compound	symmetry	system	theory	remark	result
Sn4S5Te3	Cm	Al substituting for Sn (site 4 of 4), 25% Al	PBE+D3(BJ)	-	density of states within about 0.4 eV of the Fermi level 0.294 states/eV per atom
Ga₂SeS	-	point defect Ga_{Se}⁰ in a sheet, 32-atom supercell	LDA	doubtful	net spin moment of the cell 0.498 μB; largest spin moment on one atom 0.081 μB